Calculated properties

At the r²SCAN molecular dynamics level, a primary N recoil in BN [F-43m, cubic] (bonded to 4 B, 184-atom cell at 0 K, kicked about 3° off [111], 68° from pointing at a bonded neighbour, on a line that passes 0.2 Å from the B atom 4.7 Å ahead, one trajectory after a recoil of 32.6 eV) shows a kinetic energy of the struck atom (at 2.66 fs) of 28.52 eV, a kinetic energy of the struck atom (at 3.74 fs) of 25.40 eV, a kinetic energy of the struck atom (at 5.44 fs) of 19.42 eV, a kinetic energy of the struck atom (at 8.01 fs) of 9.95 eV, a kinetic energy of the struck atom (at 12.44 fs) of 2.86 eV and a kinetic energy of the struck atom (at 18.43 fs) of 3.77 eV.
According to r²SCAN molecular dynamics, a primary Ga recoil in ordered In0.5Ga0.5As (CuAu-ordered zinc blende structure, bonded to 4 As, 144-atom cell at 0 K, kicked along [-0.41 -1 -0.02], 41° from pointing at a bonded neighbour, on a line that passes 1.3 Å from the As atom 4.7 Å ahead, one trajectory after a recoil of 24.8 eV) has a kinetic energy of the struck atom (at 5.39 fs) of 23.95 eV, a kinetic energy of the struck atom (at 8.17 fs) of 22.85 eV, a kinetic energy of the struck atom (at 12.49 fs) of 20.55 eV, a kinetic energy of the struck atom (at 17.05 fs) of 18.49 eV, a kinetic energy of the struck atom (at 26.63 fs) of 17.55 eV and a kinetic energy of the struck atom (at 38.17 fs) of 15.00 eV.
According to r²SCAN molecular dynamics, a recoiling Al atom in AlN [P63mc] (wurtzite structure, bonded to 4 N, 192-atom cell at 0 K, kicked along [-0.73 1 -0.27 -0.28], 43° from pointing at a bonded neighbour, on a line that passes 1.0 Å from the N atom 3.5 Å ahead, one trajectory after a recoil of 88.7 eV) has a kinetic energy of the struck atom (at 3.13 fs) of 82.15 eV, a kinetic energy of the struck atom (at 4.96 fs) of 75.71 eV, a kinetic energy of the struck atom (at 7.36 fs) of 68.98 eV, a kinetic energy of the struck atom (at 10.92 fs) of 48.89 eV, a kinetic energy of the struck atom (at 16.32 fs) of 17.19 eV and a kinetic energy of the struck atom (at 24.09 fs) of 3.53 eV.